Calculated properties

compound & case & functional & remark & result \\
\hline
amorphous In-Ga-Zn oxide (In:Ga:Zn = 3:2:1) & In atom (bonded to 5 O; to 6 O without the defect; 3.51 Å from the defect) at an O vacancy (charge +2; the missing O was bonded to 2 In and 1 Ga; nearest metals Ga at 2.3 Å, In at 2.5 Å, In at 2.6 Å, Zn at 2.9 Å and In at 3.1 Å) & r²SCAN & such values missed their lab check, which had only other elements; a learned potential made the glass; the sign means little, as η is near 1 & QCC C_Q for In-115 211 MHz; EFG asymmetry parameter η 0.93 \\
a-InZnO (In:Zn = 5:1) & In atom (bonded to 5 O; 3.72 Å from the defect) at interstitial H (charge -1; as a hydroxyl; nearest metals Zn at 2.2 Å, In at 2.3 Å, In at 2.6 Å, In at 2.8 Å and In at 3.4 Å) & HSE06 on r²SCAN geometries & such values missed their lab check, which had only other elements; a learned potential made the glass; it may ionize in a larger cell; metals trap two of the electrons, and in HSE06 such forms are almost never as stable as charge +1 & QCC C_Q for In-115 277 MHz \\
a-InGaO (In:Ga = 2:1) & In atom (bonded to 6 O; 3.49 Å from the defect) at an O vacancy holding one H (charge +1; as H on metal; the missing O was bonded to 1 In and 2 Ga; nearest metals Ga at 1.8 Å, Ga at 2.0 Å, In at 2.6 Å, In at 3.3 Å and In at 3.3 Å) & r²SCAN & such values missed their lab check, which had only other elements; a learned potential made the glass & QCC C_Q for In-115 256 MHz; EFG asymmetry parameter η 0.64 \\